First-principles data

| Compound | Symmetry | Method | Cell volume per atom [A^3/atom] |
|---|---|---|---|
| dimolybdenum carbide | Pnnm, #58 | r²SCAN+D3(BJ)-ATM | 12.3 |
| RbNaHgF6 | P312 | r²SCAN+SOC | 19.3 |
| Ni₃Pd₃AgBi | Amm2, #38 | PET-OMat-S (machine-learned potential) | 15.0 |
| Sc₅AuCu₄ | P4/mmm, #123 | r²SCAN+D3(BJ) | 17.1 |
| Nb₄Ru₈Li₃In | Pm3̄m, #221 | PET-MAD-S 1.6 (machine-learned potential) | 14.6 |
| Rb2In2PoTe | P-1 | GGA-PBEsol | 39.6 |
| Pb₅SnS₆ | P2/m, #10 | HSE06 hybrid DFT | 26.2 |
| Ag₃Cu₃Pt | Cmcm, #63 | MACE-MPA-0 (machine-learned potential) | 15.1 |
| RhAsTe | P21/c | GGA-PBEsol | 20.1 |
| Ti₃NbCo₄Si₄ | Pm, #6 | HSE06 hybrid DFT | 14.3 |
| AgSnGe2Te4 | P2/m | r2SCAN meta-GGA | 27.2 |
| LiBaSr₃Bi₃O₁₂ | R3̄m, #166 | r2SCAN meta-GGA | 14.8 |
| Sr₂NiGe | R3m, #160 | MACE-MPA-0 (machine-learned potential) | 31.0 |
| Zn6Te5Se | I222 | GGA-PBEsol | 24.1 |
| ordered GaP₀.₅As₀.₅ | Pca2₁, #29 | GGA-PBEsol | 19.5 |
| Ag₂CdGeTeS₃ | P1, #1 | HSE06 hybrid DFT | 25.4 |
| CaO3 | Aea2 | GGA-PBEsol | 12.0 |
| Na₂PtC₆N₆ | P3̄1m, #162 | GGA-PBEsol | 17.1 |
| AlBN₂ | Pc, #7 | r2SCAN meta-GGA | 9.0 |
| TiAu4 | I4/m | PET-MAD-S 1.6 (machine-learned potential) | 17.0 |
| InGa₂YSc₂N₆ | Amm2, #38 | r2SCAN meta-GGA | 13.6 |
| CuGe₂As₃ | Cc, #9 | HSE06 hybrid DFT | 22.0 |
| ordered Mg₂.₅Cd₀.₅Ga | Amm2, #38 | GGA-PBEsol | 20.2 |
| H8N2IBr | P4mm | DFT-LDA | 11.2 |